According to at 1064 nm, r²SCAN carried to HSE06's gap by Miller's rule, Cs2BeTiO4 [F-43m] (wavelength: 1064) has a largest phase-matched effective d at 1064 nm of 0.00 pm/V, a phase-matched d²/n³ at 1064 nm of 0.00 pm²/V², a powder's d at 1064 nm of 3.00 pm/V and a largest d for like polarisations at 1064 nm of 4.10 pm/V.

According to at 1064 nm, r²SCAN carried to HSE06's gap by Miller's rule, SbB5As4O20 [I-4] (wavelength: 1064) has a largest phase-matched effective d at 1064 nm of 1.74 pm/V, a phase-matched d²/n³ at 1064 nm of 0.65 pm²/V², a powder's d at 1064 nm of 2.39 pm/V and a largest d for like polarisations at 1064 nm of 3.26 pm/V.

According to at 1064 nm, r²SCAN carried to HSE06's gap by Miller's rule, ZnIBr [I212121] (wavelength: 1064) has a largest phase-matched effective d at 1064 nm of 0.00 pm/V, a phase-matched d²/n³ at 1064 nm of 0.00 pm²/V², a powder's d at 1064 nm of 5.05 pm/V and a largest d for like polarisations at 1064 nm of 6.90 pm/V.

At the at 1064 nm, PBE carried to HSE06's gap by Miller's rule level, CsSn(CO3)F [P-6m2] (wavelength: 1064) shows a largest phase-matched effective d at 1064 nm of 6.20 pm/V, a phase-matched d²/n³ at 1064 nm of 5.765 pm²/V², a powder's d at 1064 nm of 6.14 pm/V and a largest d for like polarisations at 1064 nm of 8.90 pm/V.

At the at 1064 nm, r²SCAN carried to HSE06's gap by Miller's rule level, Li2TaVO6 [R3] (wavelength: 1064) shows a largest phase-matched effective d at 1064 nm of 7.27 pm/V, a phase-matched d²/n³ at 1064 nm of 4.87 pm²/V², a powder's d at 1064 nm of 12.34 pm/V and a largest d for like polarisations at 1064 nm of 20.34 pm/V.

According to at 1064 nm, r²SCAN carried to HSE06's gap by Miller's rule, CaB6N6Cl2 [P3] (wavelength: 1064) has a largest phase-matched effective d at 1064 nm of 5.87 pm/V, a phase-matched d²/n³ at 1064 nm of 5.57 pm²/V², a powder's d at 1064 nm of 4.41 pm/V and a largest d for like polarisations at 1064 nm of 6.39 pm/V.

According to at 1064 nm, PBE carried to HSE06's gap by Miller's rule, CaOsBeH6 [P3m1] (wavelength: 1064) has a largest phase-matched effective d at 1064 nm of 6.10 pm/V, a phase-matched d²/n³ at 1064 nm of 5.84 pm²/V², a powder's d at 1064 nm of 5.12 pm/V and a largest d for like polarisations at 1064 nm of 7.17 pm/V.

At the at 1064 nm, r²SCAN carried to HSE06's gap by Miller's rule level, CaBeSiO4 [I-4] (wavelength: 1064) shows a largest phase-matched effective d at 1064 nm of 0.00 pm/V, a phase-matched d²/n³ at 1064 nm of 0.00 pm²/V², a powder's d at 1064 nm of 0.74 pm/V and a largest d for like polarisations at 1064 nm of 1.02 pm/V.